| Crystal | Space group | System | Functional | Largest shift of a host atom [Å] |
|---|---|---|---|---|
| Pd3Pb2Te2 | Pmmn | neutral B interstitial, 28-atom cell | r2SCAN | 0.932 |
| Si8CGe7 | #8 | neutral point defect O_i, calculated in a cell of 32 atoms | PBEsol | 0.185 |
| ScAl5N6 | #115 | neutral point defect H_i, calculated in a cell of 48 atoms | r2SCAN | 0.236 |
| Si4C3Ge | #38 | neutral point defect V_Si (next to 2 C), calculated in a cell of 32 atoms | r2SCAN | 0.499 |
| Ta2W2Se7Te | #6 | neutral point defect Se_i, calculated in a cell of 24 atoms | r2SCAN+rVV10 | 0.590 |
| Cr2Ta2C3 | P-1 | neutral He interstitial, 35-atom cell | r2SCAN | 0.209 |
| beta1-K2UF6 | - | neutral point defect V_F (5-fold site), calculated in a cell of 27 atoms | PBEsol | 0.384 |
| rhombohedral LaCoO3 | - | neutral point defect V_O, calculated in a cell of 40 atoms | r2SCAN | 0.184 |
| Fr2NaInBr6 | #225 | neutral point defect In_i, calculated in a cell of 30 atoms | r2SCAN | 0.578 |
| Pt3Ag3Te8 | #166 | neutral point defect Pt_i, calculated in a cell of 28 atoms | r2SCAN | 2.401 |
| Hf12ZrAl3 | P4/mmm | neutral C interstitial, 32-atom cell | r2SCAN | 0.109 |
| Bi2Sb2SeTe5 | C2/m | neutral F interstitial, 30-atom cell | rVV10 | 0.638 |